Mg2AsI (R3m)
functional: GW (G0W0 from PBEsol)
computed electronic band gap: 1.7 eV